Crystal; System; Functional; Remark; Result
amorphous SiO2 with 4.1 OH/nm²; "reaction [C4H12NSi]* + CoCp(CO)2 → [C4H12NSi]Co(C5H5)(CO)* + CO (CoCp(CO)2 = dicarbonyl(cyclopentadienyl)cobalt) at a full inhibitor layer of bis(dimethylamino)dimethylsilane (bound by SiMe2(NMe2)2 + H* → SiC4H12N* + C2H7N; 2.1 per nm²), less one molecule per cell,, 1.45 nm² slab cell, gas phase at 10 Pa"; transition-state theory on rev-vdW-DF2//r²SCAN+rVV10; "not checked against measurements; one patch of a glass that a learned potential made; the reference layer relaxed to a lower form; the slab has a lower form; with estimated vibrations"; "Arrhenius activation energy of the reaction from the adsorbed state (250 °C) 1.86 eV; log10 of the rate constant of the reaction from the adsorbed state in s⁻¹ (250 °C) -5.1; log10 of the reverse rate constant in s⁻¹ (250 °C) 11.2; log10 of the reaction probability per collision (250 °C) -17.7"
amorphous HfO2 with 6.7 OH/nm²; reaction O-H* + SiH3Cl → O-SiH3* + HCl, 1.19 nm² slab cell, gas phase at 10 Pa; transition-state theory on r²SCAN+rVV10; "this method missed its lab check on sticking probabilities; a lower path may exist; one patch of a glass that a learned potential made; other bonds change too"; "Arrhenius activation energy of the reaction from the adsorbed state (250 °C) 0.94 eV; log10 of the prefactor of the reaction from the adsorbed state in s⁻¹ (250 °C) 13.2; log10 of the rate constant of the reaction from the adsorbed state in s⁻¹ (250 °C) 4.1; log10 of the reverse rate constant in s⁻¹ (250 °C) 3.8; log10 of the reaction probability per collision (250 °C) -7.4"
NH2/NH-terminated amorphous Si3N4 (4.3 NH2/nm², 4.3 NH/nm²); "reaction N-H* + Hf(NMe2)4 → N-Hf(NMe2)3* + HNMe2 (Hf(NMe2)4 = tetrakis(dimethylamido)hafnium) at a full inhibitor layer of benzoic acid (bound by PhCOOH + NH2* → C7H5O2* + NH3; 4.3 per nm²), less one molecule per cell,, 1.16 nm² slab cell, gas phase at 10 Pa"; transition-state theory on ωB97M-V//r²SCAN+rVV10; "not checked against measurements; a higher saddle may lie on the way; its edge-sharing tetrahedra may be unusually reactive; one patch of a glass that a learned potential made; the slab has a lower form; with estimated vibrations"; "Arrhenius activation energy of the reaction from the adsorbed state (250 °C) 3.35 eV; log10 of the rate constant of the reaction from the adsorbed state in s⁻¹ (250 °C) -23.7; log10 of the reverse rate constant in s⁻¹ (250 °C) 5.9; log10 of the reaction probability per collision (250 °C) -36.0"
bare β-Mo2N(001); reaction MoO2Cl2 → MoO2Cl* + Cl*, 1.44 nm² slab cell, gas phase at 10 Pa; transition-state theory on rev-vdW-DF2//r²SCAN+rVV10; "this method missed its lab check on sticking probabilities; its electronic state is in doubt; r2SCAN+rVV10's magnetism here may be an artefact; the slab has a lower form"; "Arrhenius activation energy of the reaction from the adsorbed state (250 °C) 0.39 eV; log10 of the rate constant of the reaction from the adsorbed state in s⁻¹ (250 °C) 9.3; log10 of the reverse rate constant in s⁻¹ (250 °C) 11.9; log10 of the forward rate per site in s⁻¹, ignoring the reverse reaction (250 °C) 4.2"
clean W(110) surface; "reaction MoCp2H2 → C10H11Mo* + H* (by C-H scission; MoCp2H2 = bis(cyclopentadienyl)dihydridomolybdenum) at a full inhibitor layer of butanethiol (bound by BuSH → C4H9S* + ½ H2; 6.1 per nm²), 1.48 nm² slab cell, gas phase at 10 Pa"; transition-state theory on optB88-vdW//r²SCAN+rVV10; "not checked against measurements; from a constrained structure, not a true saddle; with estimated vibrations"; "Arrhenius activation energy of the reaction from the adsorbed state (250 °C) 6.08 eV; log10 of the rate constant of the reaction from the adsorbed state in s⁻¹ (250 °C) -46.3; log10 of the reaction probability per collision (250 °C) -59.7"
pristine (100) surface of TiN; "reaction [C4H9S]* + MoO2Cl2 → Cl* + [C4H9S]MoO2Cl at a full inhibitor layer of butanethiol (bound by BuSH → C4H9S* + ½ H2; 5.6 per nm²), 1.78 nm² slab cell, gas phase at 10 Pa"; transition-state theory on r²SCAN+rVV10; "not checked against measurements; from a constrained structure, not a true saddle; the reference layer relaxed to a lower form; the top may be a constrained point on the way into the layer; with estimated vibrations"; "Arrhenius activation energy of the reaction from the adsorbed state (400 °C) 1.53 eV; log10 of the rate constant of the reaction from the adsorbed state in s⁻¹ (400 °C) 0.7; log10 of the reaction probability per collision (400 °C) -13.9"
clean Cu(110) surface; "reaction Ru(EtCp)2 → C14H17Ru* + H* (by C-H scission; Ru(EtCp)2 = bis(ethylcyclopentadienyl)ruthenium) at a full inhibitor layer of (dimethylamino)trimethylsilane (bound by SiMe3(NMe2) → SiC5H14N* + ½ H2; 1.9 per nm²), less one molecule per cell,, 1.08 nm² slab cell, gas phase at 10 Pa"; transition-state theory on r²SCAN+rVV10; "not checked against measurements; with estimated vibrations"; "Arrhenius activation energy of the reaction from the adsorbed state (250 °C) 1.16 eV; log10 of the prefactor of the reaction from the adsorbed state in s⁻¹ (250 °C) 13.1; log10 of the rate constant of the reaction from the adsorbed state in s⁻¹ (250 °C) 1.9; log10 of the reverse rate constant in s⁻¹ (250 °C) 1.7; log10 of the reaction probability per collision (250 °C) -1.3"
Si0.5Ge0.5(100)-(2×1) slab with one Cl adsorbed on each atom of the surface dimers; reaction Cl* + PH2(tBu) → PH(tBu)* + HCl (PH2(tBu) = (tert-butyl)phosphine), 1.22 nm² slab cell, gas phase at 10 Pa; transition-state theory on optB88-vdW//r²SCAN+rVV10; "r2SCAN+rVV10 missed its lab check on sticking probabilities; a lower, reacted state exists; one random arrangement of the alloy"; "Arrhenius activation energy of the reaction from the adsorbed state (250 °C) 0.72 eV; log10 of the rate constant of the reaction from the adsorbed state in s⁻¹ (250 °C) 6.5; log10 of the reverse rate constant in s⁻¹ (250 °C) 12.8; log10 of the reaction probability per collision (250 °C) -8.2"
(2×2)-O/Ru(0001) with 1/4 ML of O at hcp sites; "reaction Hf(NMe2)4 → C8H23HfN4* + H* (by C-H scission, on the surface's metal atoms; Hf(NMe2)4 = tetrakis(dimethylamido)hafnium) at a full inhibitor layer of aniline (bound by aniline → C6H6N* + ½ H2; 4.0 per nm²), 1.76 nm² slab cell, gas phase at 10 Pa"; transition-state theory on rev-vdW-DF2//r²SCAN+rVV10; "not checked against measurements; with estimated vibrations"; "Arrhenius activation energy of the reaction from the adsorbed state (250 °C) 1.58 eV; log10 of the rate constant of the reaction from the adsorbed state in s⁻¹ (250 °C) -5.5; log10 of the reaction probability per collision (250 °C) -19.9"